DFT results

Within r2SCAN, a neutral Zr antisite on the Sr site (ZrSr) in ZrAg2Sr2S5 (No. 12) (30-atom cell) is found to have a mean outward shift of the defect site's first shell of neighbours of -0.265 Å and a largest shift of a host atom of 0.413 Å.